First-principles data

NbPtPd4 (Cmmm), neutral niobium vacancy, supercell size: 36 atoms / r²SCAN+D3(BJ)-ATM (remark: doubtful: the average over energy may be far from the value at the Fermi level itself, and can even change the other way) / DOS within ~0.4 eV of E_F 0.707 states/eV per atom
HfSi2 (C2/c), indium-for-hafnium substitution, 1 out of 10 / HSE / DOS within ~0.4 eV of E_F 0.236 states/eV per atom
Sc3Ni8In (P3m1), neutral nickel vacancy (site 1 of 4), supercell size: 36 atoms / GGA-PBEsol / DOS within ~0.4 eV of E_F 0.817 states/eV per atom
Cu5Zn6 (Immm), neutral zinc vacancy (11-fold site), supercell size: 33 atoms / GGA-PBEsol / DOS within ~0.4 eV of E_F 0.268 states/eV per atom
Si6C5Ge (P-4m2), neutral carbon vacancy (site 3 of 3), supercell size: 48 atoms / r²SCAN (remark: doubtful: the cell's symmetry or starting geometry may have kept it from a lower structure) / DOS within ~0.4 eV of E_F 0.150 states/eV per atom
Ta3MnSe8 (Imm2), bismuth-for-selenium substitution (site 4 of 4), 1 out of 16 / r²SCAN+rVV10 (remark: not the ground state) / DOS within ~0.4 eV of E_F 0.424 states/eV per atom / spin polarization around the Fermi energy -6.40 % / net μ_spin per cell 6.502 μ_B / largest on-site spin moment 3.541 μ_B
Ni2Cu2In3 (Fmm2) / optPBE-vdW / DOS within ~0.4 eV of E_F 0.401 states/eV per atom
ZrTiTe4 (C2/m) / vdW-DF3-opt2 / DOS within ~0.4 eV of E_F 0.448 states/eV per atom
Co3Pt2NiSi3 (P3m1), bismuth-for-silicon substitution (next to 7 Co and 1 Pt), 1 out of 12 / r²SCAN / DOS within ~0.4 eV of E_F 0.561 states/eV per atom
CaMg6Zn6 (P6/mmm), neutral magnesium vacancy (12-fold site), supercell size: 39 atoms / HSE / DOS within ~0.4 eV of E_F 0.300 states/eV per atom
Nb2Mo6CN7 (P3m1), phosphorus-for-nitrogen substitution (site 6 of 7), P doping level: 14.3% / r²SCAN / DOS within ~0.4 eV of E_F 0.351 states/eV per atom
YGaAl2 (P4/mmm), lead-for-aluminum substitution, 1 out of 16 / HSE12s / DOS within ~0.4 eV of E_F 0.317 states/eV per atom
TaMoN (P4/nmm), antimony-for-tantalum substitution, 1 out of 8 / AM05 / DOS within ~0.4 eV of E_F 0.295 states/eV per atom
Ca9Ag18Cd2Ga16 (C2/m), widely separated impurity pair / r²SCAN / DOS within ~0.4 eV of E_F 0.459 states/eV per atom / pair association energy (negative favors association) -0.029 eV
La3Rh2PtSn3 (P31m) / GGA-PBEsol / DOS within ~0.4 eV of E_F 0.516 states/eV per atom
SrNi6P2 (P4/mmm), neutral native nickel interstitial, supercell size: 36 atoms / r²SCAN+rVV10 / DOS within ~0.4 eV of E_F 0.889 states/eV per atom / spin polarization around the Fermi energy -27.55 % / largest on-site spin moment 0.873 μ_B